Calculated properties

Formula; Symmetry; System; Theory; Remark; Fermi contact term for ³⁵Cl [MHz]; Anisotropic ³⁵Cl hyperfine parameter b (A∥ = a + 2b) [MHz]
α-Al2O3; R-3c, no. 167; Cl_O-Zr_Al associate, charge 0, spin 1, about C1 symmetry, nucleus: Cl with 3 Al at 2.11 to 2.26 Å and 1 Zr at 2.35 Å, part of the defect, 2.35 Å from the atom with the most spin; PBEsol on HSE06 geometries; "the ground state is unsure; the isotropic part lacks core polarization; in a test radical the isotropic part was over 25% off the all-electron value"; -3.02; 1.41
4H-SiC; P63mc; As on Si's site next to Cl on C's site, 4H polytype, charge -1, spin 1/2, on the hexagonal site of C and the hexagonal site of Si, about C1 symmetry, nucleus: Cl with 2 Si at 2.12 to 2.40 Å, part of the defect, 2.4 Å from the atom with the most spin; DFT-HSE06; "the isotropic part lacks core polarization; in a test radical the isotropic part was over 25% off the all-electron value"; 18.9; 2.99